Calculated properties

At the r²SCAN level, Th5Pb3 (P63/mcm, No. 193) shows a permittivity at 633 nm (ε1) of 0.14 and a permittivity at 633 nm (ε2) of 23.

At the r²SCAN level, Eu6AsO12 (R-3, No. 148) shows a volume of 13.8 Å³/atom.

According to r2SCAN+rVV10, NbBr5 (P-1) has an electrons per atom (filled shells, Nb 4d) of 3.6, an electrons per atom (filled shells, Br 4p) of 5.2 and a band centre from the valence band top (filled shells, Br 4p) of -1.81 eV.

At the r²SCAN level, Ni2Pd4Cu (P1) shows a magnetisation of 0.35 T and a spin polarisation at Fermi level of -60 %.

According to r2SCAN+U, CuNiF5 (P-1) has a mean Bader basin volume (Cu) of 10.2 Å³, a mean Bader basin volume (Ni) of 7.1 Å³ and a mean Bader basin volume (F) of 13.0 Å³.

According to r²SCAN, CaCu9Al4 (I4/mcm, No. 140) has an absorption of a small sphere in water (400 to 700 nm) of 23 μm²/μm³ and an absorption of a small sphere in water (700 to 1350 nm) of 2.8 μm²/μm³.

At the r²SCAN level, La2MgAu4Sn3 (P-4m2, No. 115) shows a volume of 23.9 Å³/atom.

According to r2SCAN+rVV10 shifted to the HSE06 gap, TaCl4 (tantalum tetrachloride) (C2/m, No. 12) has a refractive index at 589 nm (nearly perpendicular to the bc plane) of 2.01, a refractive index at 589 nm (at 6° from c) of 2.36 and a refractive index at 589 nm (along b) of 2.46.

According to r2SCAN+rVV10, La3NSe2 (C2/c) has a nearest neighbours (La–N) of 2.61 Å and a nearest neighbours (La–Se) of 3.00 Å.

According to r2SCAN+rVV10, C26H24N2O10S2Zn (P-1, No. 2) has a quadrupole coupling size (Zn) of 14.5 MHz, a highest NQR line (Zn) of 4.30 MHz, a field gradient Vzz (S) of -20.0 ×10²¹ V/m², a field gradient's asymmetry (S) of 0.40, a quadrupole coupling size (S) of 33.5 MHz and a highest NQR line (S) of 17.2 MHz.

At the r²SCAN level, defect spinel Zn2Ti3O8 shows a shear modulus of 55.3 GPa, a Young's modulus of 147 GPa, a Poisson ratio of 0.33, a density of 4.55 g/cm³, a hydrostatic bulk modulus of 140 GPa and a universal anisotropy index of 0.66. As measured, it has a density of 4.52 g/cm³ (ordered spinel, X-ray density).

According to r²SCAN, LaScSi3 (Cmcm, No. 63) has a resistivity times mean free path along worst axis of 33.4 ×10⁻¹⁶ Ω m².